First-principles data

Q: What does r²SCAN on HSE06 geometries give for an aluminum vacancy paired with carbon at the aluminum position (V(Al)–C(Al)) in corundum (aluminum oxide) (charge +2, spin 2, about C1 symmetry, nucleus: O with 4 Al at 1.87 to 2.00 Å, 9.22 Å from the atom with the most spin) (remark: the ground state is unsure; in a test radical the isotropic part was over 25% off the all-electron value)?
A: The isotropic ¹⁷O hyperfine constant A_iso is -8.38 MHz and the ¹⁷O dipolar hyperfine coupling T (A∥ = a_iso + 2T) is -6.47 MHz.